First-principles data

Q: What does r²SCAN give for VZrCrRu (P4mm) (remark: doubtful)?
A: The DOS within ~0.2 eV of EF is 0.703 states/eV per atom, the mean Fermi speed is 3.407 10⁵ m/s, the degree of spin polarisation around EF is -60.72 % and the largest single-site spin moment (m_max) is 1.884 Bohr magnetons.

Q: What does LAK give for germanium monotelluride (Cmcm)?
A: The DOS within ~0.2 eV of EF is 0.143 states/eV per atom.

Task: estimate the r2SCAN+D3(BJ)-ATM+SOC result for TiTa4Mo (C2/m).
Answer: DOS within ~0.2 eV of EF 1.213 states/eV per atom

Q: What does r²SCAN give for NbPdAl (P63/mmc)?
A: The DOS within ~0.2 eV of EF is 0.646 states/eV per atom, the Drude plasma energy ħω_p averaged over directions is 5.089 eV, the intraband plasma frequency ωp (E ∥ ab) is 3.503 eV, the Drude plasma energy ħω_p along the c axis is 7.291 eV, the orientationally averaged ρλ figure of merit is 10.03 10⁻¹⁶ Ω m² and the ρ0λ within the basal plane is 17.71 10⁻¹⁶ Ω m².

Q: What does OFR2 give for NbW (Cmmm) (at a pressure of 10 GPa)?
A: The DOS within ~0.2 eV of EF is 0.577 states/eV per atom, the mean Fermi speed is 7.986 10⁵ m/s, the Drude plasma energy ħω_p averaged over directions is 8.365 eV and the orientationally averaged ρλ figure of merit is 6.560 10⁻¹⁶ Ω m².

Q: What does WC give for Sc2ZnIn (P4/mmm)?
A: The DOS within ~0.2 eV of EF is 0.769 states/eV per atom and the mean Fermi speed is 2.785 10⁵ m/s.

Task: estimate the AM05 result for Mo3Ru4Al (Cmmm) (on the lattice of Ta3Ru4Al).
Answer: DOS within ~0.2 eV of EF 1.054 states/eV per atom

Q: What does HSE give for TaVNi6 (Cmmm)?
A: The DOS within ~0.2 eV of EF is 0.322 states/eV per atom.

Q: What does HSE give for NbCoPdSi2 (I-4m2)?
A: The DOS within ~0.2 eV of EF is 0.161 states/eV per atom, the degree of spin polarisation around EF is -11.27 % and the largest single-site spin moment (m_max) is 1.680 Bohr magnetons.

Q: What does GGA-PBEsol give for WCuNi2 (I-4m2) (using the WPtNi2 cell parameters)?
A: The DOS within ~0.2 eV of EF is 0.982 states/eV per atom, the mean Fermi speed is 2.094 10⁵ m/s and the largest single-site spin moment (m_max) is 0.000 Bohr magnetons.

Task: estimate the HSE result for bcc metallic lead.
Answer: DOS within ~0.2 eV of EF 0.524 states/eV per atom and mean Fermi speed 14.96 10⁵ m/s

Task: estimate the GGA-PBEsol result for TiGa2Al3 (P-4m2).
Answer: DOS within ~0.2 eV of EF 0.408 states/eV per atom

Task: estimate the HSE result for Ag2CuSn (P4/mmm) (using the Pd2CuSn cell parameters).
Answer: DOS within ~0.2 eV of EF 0.230 states/eV per atom and mean Fermi speed 13.03 10⁵ m/s

Q: What does r²SCAN give for TiV2Sn (Ama2) (using the TiNb2Sn cell parameters) (remark: doubtful)?
A: The DOS within ~0.2 eV of EF is 0.989 states/eV per atom, the degree of spin polarisation around EF is -24.67 % and the largest single-site spin moment (m_max) is 1.818 Bohr magnetons.

Task: estimate the HSE06+D3(BJ) result for indium monobismuthide (P4/nmm).
Answer: DOS within ~0.2 eV of EF 0.207 states/eV per atom

Task: estimate the DFT-LDA result for Ca2Mg2Au4AlGa (C222) (-3% biaxial strain in the (010) plane) (remark: doubtful).
Answer: DOS within ~0.2 eV of EF 0.415 states/eV per atom

Q: What does vdW-DF3-opt2 give for BaYZn2Ge2 (P-3m1) (using the BaCaZn2Ge2 cell parameters)?
A: The DOS within ~0.2 eV of EF is 0.637 states/eV per atom.

Task: estimate the GGA-PBEsol result for Cu6Si2N (Fm-3m) (remark: doubtful).
Answer: DOS within ~0.2 eV of EF 0.402 states/eV per atom

Q: What does r²SCAN give for MoZn2Al (P4/mmm)?
A: The DOS within ~0.2 eV of EF is 0.551 states/eV per atom and the mean Fermi speed is 3.792 10⁵ m/s.

Q: What does SG4 give for YAgNi (Imma)?
A: The DOS within ~0.2 eV of EF is 0.657 states/eV per atom.

Q: What does AM05 give for alpha-ThSi2-type lanthanum digermanide (I41/amd)?
A: The DOS within ~0.2 eV of EF is 0.377 states/eV per atom.

Q: What does AM05 give for Z phase (TaCrN) (biaxially strained by +1.5% in the (001) plane)?
A: The DOS within ~0.2 eV of EF is 0.386 states/eV per atom, the strain energy is 11.52 meV atom⁻¹ and the avg. in-plane stress (+ = tension) is 11.00 GPa.

Q: What does GGA-PBEsol give for Ce2TeH4 (R-3m)?
A: The DOS within ~0.2 eV of EF is 1.990 states/eV per atom, the degree of spin polarisation around EF is 94.38 %, the GH is 44.03 GPa, the E_Hill is 109.4 GPa, the elastic stiffness constant C11 is 146.7 GPa and the elastic stiffness constant C12 is 42.10 GPa.

Task: estimate the HSEsol result for B19 MoIr (Pmma).
Answer: DOS within ~0.2 eV of EF 0.517 states/eV per atom and mean Fermi speed 6.786 10⁵ m/s

Task: estimate the GGA-PBEsol result for InAl4N2As3 (R3m) (using the InGa4N2As3 cell parameters).
Answer: DOS within ~0.2 eV of EF 0.079 states/eV per atom

Task: estimate the HSE result for Ga2SbSe (R-3m).
Answer: DOS within ~0.2 eV of EF 0.276 states/eV per atom and mean Fermi speed 12.07 10⁵ m/s

Q: What does GGA-PBEsol give for BaPdSnSi2 (I4mm) (+1.5% shear deformation between [001] and [110])?
A: The DOS within ~0.2 eV of EF is 0.352 states/eV per atom, the strain energy is 0.742 meV atom⁻¹ and the shear stress is 0.718 GPa.

Task: estimate the DFT-LDA result for Ru2Al3 (I4/mmm).
Answer: DOS within ~0.2 eV of EF 0.274 states/eV per atom

Q: What does PBEsol+SOC give for SrRhGa (P4/nmm)?
A: The DOS within ~0.2 eV of EF is 0.314 states/eV per atom.

Q: What does AM05 give for PtCd5 (Cmmm)?
A: The DOS within ~0.2 eV of EF is 0.283 states/eV per atom.

Q: What does optPBE-vdW give for fluorite-type nickel disilicide ((110) plane strained biaxially by +2.25%, remaining dimensions unchanged)?
A: The DOS within ~0.2 eV of EF is 0.323 states/eV per atom, the mean Fermi speed is 7.014 10⁵ m/s, the strain energy is 11.73 meV atom⁻¹ and the avg. in-plane stress (+ = tension) is 5.946 GPa.

Q: What does HSE give for TiMoNbIr (F-43m) (using the TiTaNbIr cell parameters)?
A: The DOS within ~0.2 eV of EF is 0.376 states/eV per atom and the mean Fermi speed is 2.767 10⁵ m/s.